Calculated properties

According to HSE06 hybrid DFT, RbCuPdF₅ in Imma has a theoretical direct gap Eg^dir of 2.32 eV.

At the HSE06 hybrid DFT level, Bi₂O₂S in C2/c shows a theoretical direct gap Eg^dir of 2.24 eV, a theoretical SOC-corrected band gap of 1.83 eV and a theoretical spin-orbit-corrected direct band-gap energy of 1.90 eV.

According to r2SCAN+rVV10, KInPaCl6 in P-31c has a theoretical direct gap Eg^dir of 1.29 eV and a theoretical SOC-corrected band gap of 1.02 eV.

At the HSE06 hybrid DFT level, LiAgIn2Se4 in I-4 shows a theoretical direct gap Eg^dir of 1.81 eV and a theoretical SOC-corrected band gap of 1.73 eV.